Simulation summary

Within PET-OMat-S (machine-learned potential), neutral v<sub>In</sub> (site 5 of 5) in Ga1 In5 P5 Sb1 [Pmm2] (24 atoms per supercell, pure elements as reference) is found to have a formation energy of 3.88 eV.
Within HSE06+D3(BJ), Sn<sub>Ga</sub> (site 1 of 8) in Ga8 S3 Se4 Te1 [P3m1] (sublattice concentration 1/24) (remark: doubtful) is found to have a computed widest gap near the Fermi level of 0.390 eV, a computed gap between filled and empty levels of 0.390 eV, a net spin moment of the cell of 1 μB and a largest spin moment on one atom of 0.189 μB.